Simulation summary

At the PBEsol level, Cd2SnGeP3As (Pc) shows a relative energy vs. P1 ordering of 42.47 meV per atom.